DFT-PBEsol run on CaMo2O4 in I41/amd finished: net magnetization = 0.00 μB per atom
DFT-r2SCAN run on CrCaO4 in Imma finished: electron effective mass = 2.67 m₀
SCAN+rVV10 run on Fe2NpSi2 in I4/mmm, under biaxial strain of +3% in the (001) plane (remark: doubtful) finished: net magnetization = 0.02 μB per atom
DFT-r2SCAN run on Fe2Co9Pd in P3m1, -1% uniaxial strain along [0001] finished: net magnetization = 1.77 μB per atom